Compound & Space group & Case & Method & Remark & Result \\
\hline
(100) SrLa4Se5 surface & I4/mmm, #139 & 8.5 Å film & r²SCAN & - & density of states within about 0.2 eV of the Fermi energy 0.557 states/eV per atom \\
InGeTe3 & P-31m, #162 & 2D slab, 4 layers & SG4 & - & electron band mass 0.07 m_e \\
half-Heusler TaCoSn & - & - & PET-OMat-S (machine-learned potential) & - & speed of sound (longitudinal, polycrystalline) 4.914 km s⁻¹; polycrystalline shear wave velocity 2.651 km s⁻¹; Debye temperature from elastic wave velocities 338.2 K \\
Sc3Te4 & Pbam, #55 & Br dopant on a Te site (4-fold site), 1 in 16 & r²SCAN & - & energy of substitution -0.27 eV \\
PdTl2F6 & P-3m1, #164 & Pb dopant on a Tl site, 1 in 6 & r2SCAN+rVV10 & - & total spin magnetic moment of the cell 1 μB; maximum site-projected spin moment 0.221 μB \\
Cs2MnSe2 & Ibam, #72 & - & PBEsol & not the ground state & maximum site-projected spin moment 4.231 μB \\
BaSrZn2 & R3m & neutral Ba vacancy, 28-atom cell & HSEsol & - & density of states within about 0.4 eV of the Fermi energy 0.769 states/eV per atom \\
(100) MoRh4Pt4 surface & I4/mmm, #139 & 8.2 Å film & HSE06 & - & work function φ 5.21 eV \\
Ga4Al2PAs5 & R3, #146 & - & PET-OMat-S (machine-learned potential) & - & elastic tensor component C44 34.02 GPa; ν_VRH 0.236; Vickers hardness predicted by an empirical model 6.091 GPa; speed of sound (longitudinal, polycrystalline) 5.152 km s⁻¹; polycrystalline shear wave velocity 3.027 km s⁻¹; Debye temperature from elastic wave velocities 350.2 K \\
CSnPb2 & Pmn21, #31 & - & r²SCAN & - & ΔEf 0.77 eV per atom \\
La3IrAu & Cmcm, #63 & - & PBEsol & without LO-TO splitting & top zone-centre optical mode 149 cm-1 \\
HfGeO4 & P21212, #18 & neutral Hf monovacancy, 24-atom cell, from the pure elements & mBEEF & doubtful: it includes the strain energy of another functional's geometry & energy of formation 18.07 eV \\
(110) Ti2Ag3 surface & P4/nmm, #129 & 4.7 Å film & HSE06 & - & calculated band gap 0.00 eV \\
Fe13Si2 & C2/m & (001) surface, 14.0 Å film & r²SCAN & - & magnetization M 2.30 μB per atom \\
(11-20) GaAl3N2P2 surface & P3m1, #156 & 5.2 Å film & r²SCAN & - & VBM depth below vacuum 5.61 eV \\
Sn2S3Se & P-1 & sheet, 1 layer & r2SCAN+D3(BJ) & - & conduction band minimum below the vacuum level 5.21 eV \\